compound	symmetry	method	remark	ΔH<sub>f</sub> [eV/atom]
InGaB2Sb4	Amm2	hybrid DFT (HSE06)	-	0.28
Nb<sub>2</sub>Pd	P4/nmm, No. 129	WC	-	-0.23
P<sub>2</sub>RhRuSr	I-4m2, No. 119	DFT (PBEsol)	-	-1.01
Al<sub>2</sub>In<sub>2</sub>La	I4/mmm, No. 139	hybrid DFT (HSE06)	doubtful: it includes the strain energy of another functional's geometry	-0.31
AgInSe<sub>4</sub>Si	I-4, No. 82	hybrid DFT (HSE06)	-	-0.54
SnZr<sub>5</sub>	Cmmm, No. 65	DFT-LDA	doubtful: it includes the strain energy of another functional's geometry	-0.25
AgIn<sub>5</sub>	P4/mmm, No. 123	DFT (r2SCAN)	-	0.01
ordered Mg<sub>0.4</sub>Hg<sub>0.2</sub>Zn<sub>0.4</sub>Te	R3m, No. 160	DFT-LDA	-	-0.42
NbVN2	P3m1	rVV10	-	-0.87
CSnTiZr	P6<sub>3</sub>mc, No. 186	TPSS	-	-0.87
AlF<sub>6</sub>Ta	Fm-3m, No. 225	DFT (PBEsol)	-	-2.75
NbTaTi	P3m1, No. 156	DFT (PBEsol)	-	0.02
ordered W<sub>0.5</sub>Mo<sub>0.5</sub>Si<sub>0.5</sub>Ge<sub>1.5</sub>	Cm, No. 8	optB88-vdW	doubtful: it includes the strain energy of another functional's geometry	0.07
KNa<sub>2</sub>Sb	Fm-3m, No. 225	DFT (r2SCAN)	-	-0.59
AsLiNa<sub>2</sub>Se<sub>4</sub>	I-4, No. 82	DFT-LDA	-	-0.70
FeGaRhZr	F-43m, No. 216	MACE-MPA-0 (machine-learned potential)	-	-0.52